Crystal & Space group & Case & Theory & Remark & E$_{f}$ [eV] \\
\hline
AgSn$_{2}$TeSe$_{3}$ & No. 166 & neutral Ag vacancy, relative to the pure elements, supercell of 28 atoms & GGA-PBEsol & - & 0.03 \\
CsC$_{2}$O$_{2}$ & No. 12 & neutral O vacancy, relative to the pure elements, supercell of 40 atoms & GGA-PBEsol & - & 4.44 \\
MgPd$_{2}$Au$_{5}$ & No. 55 & neutral Pd vacancy, relative to the pure elements, supercell of 32 atoms & HSE06 hybrid DFT & doubtful: it includes the strain energy of another functional's geometry & 1.46 \\
Ba$_{2}$LaPd$_{4}$Sn$_{3}$ & No. 115 & neutral native Sn interstitial, relative to the pure elements, supercell of 30 atoms & r2SCAN meta-GGA & - & 1.11 \\
SnHfGe$_{2}$O$_{7}$ & No. 5 & neutral Ge vacancy, relative to the pure elements, supercell of 33 atoms & GGA-PBEsol & doubtful: two programs disagree under PBEsol & 3.07 \\
CoAgCu$_{5}$ & No. 107 & neutral Cu vacancy (site 1 of 5), relative to the pure elements, supercell of 35 atoms & GGA-PBEsol & - & 1.49 \\
Ga2NAs & R3m & neutral Ga vacancy (4-fold site), 28-atom cell, from the pure elements & PET-OMAD-S (machine-learned potential) & - & 0.57 \\
CdHg$_{6}$SeTe$_{6}$ & No. 44 & neutral Se-on-Hg antisite (site 3 of 3), relative to the pure elements, supercell of 28 atoms & r2SCAN meta-GGA & - & 1.41 \\
Rb$_{2}$CuTaS$_{4}$ & No. 70 & neutral Ta-on-Cu antisite, relative to the pure elements, supercell of 32 atoms & GGA-PBEsol & - & 1.01 \\
YAl & No. 221 & neutral Al vacancy, Al-rich environment, 32 atoms per supercell & DFT-LDA & doubtful: it includes the strain energy of another functional's geometry & 1.53 \\
La$_{2}$Cu$_{3}$Ga$_{4}$Ge & No. 115 & neutral Ge-on-Cu antisite (4-fold site), relative to the pure elements, supercell of 40 atoms & DFT-LDA & doubtful: it includes the strain energy of another functional's geometry & -0.29 \\
HfNbTi$_{2}$O$_{8}$ & No. 21 & neutral native O interstitial, relative to the pure elements, supercell of 36 atoms & MACE-MPA-0 (machine-learned potential) & - & -2.11 \\
BaScP$_{2}$O$_{8}$ & No. 164 & neutral O vacancy (3-fold site), relative to the pure elements, supercell of 36 atoms & r2SCAN meta-GGA & - & 0.53 \\
Ba$_{5}$Pt$_{2}$In & No. 69 & neutral Ba vacancy (14-fold site), relative to the pure elements, supercell of 32 atoms & GGA-PBEsol & - & 0.67 \\
Ba$_{3}$LaRu$_{2}$O$_{9}$ & No. 194 & neutral Ru vacancy, relative to the pure elements, supercell of 30 atoms & r2SCAN meta-GGA & doubtful & 6.69 \\
MgCdZnSe$_{3}$ & No. 186 & neutral H interstitial, relative to the pure elements, supercell of 36 atoms & HSE06 hybrid DFT & doubtful: it includes the strain energy of another functional's geometry & 2.52 \\
BaAu$_{3}$Ga$_{2}$ & No. 191 & neutral Ga-on-Ba antisite, relative to the pure elements, supercell of 36 atoms & PET-OMat-S (machine-learned potential) & - & 1.99 \\
HfPdNiAl & No. 186 & neutral Pd-on-Hf antisite, relative to the pure elements, supercell of 32 atoms & PET-OMat-S (machine-learned potential) & - & 1.44 \\
Mg$_{6}$CrNiO$_{8}$ & No. 123 & neutral Mg vacancy (site 2 of 3), relative to the pure elements, supercell of 32 atoms & r2SCAN+rVV10 & - & 2.55 \\
Sr$_{3}$HfV$_{2}$O$_{9}$ & No. 164 & neutral H interstitial, relative to the pure elements, supercell of 30 atoms & r2SCAN meta-GGA & doubtful & 3.20 \\
MgSc2RuC & P4/mmm & neutral Sc vacancy, 30-atom cell, from the pure elements & MACE-MPA-0 (machine-learned potential) & - & 2.58 \\
BaAgZn$_{2}$ & No. 160 & neutral Zn-on-Ag antisite, relative to the pure elements, supercell of 32 atoms & optB88-vdW & doubtful: it includes the strain energy of another functional's geometry & -0.06 \\
CaCo4P2 & P42/mnm & neutral Co vacancy, 28-atom cell, from the pure elements & r2SCAN meta-GGA & doubtful: the cells may be in different spin or electronic states, so their differences needn't come from the stated change & 0.62 \\
TaPt2 & Immm & neutral H interstitial, 27-atom cell, Ta-rich & HSE06 hybrid DFT & doubtful: it includes the strain energy of another functional's geometry & 0.54 \\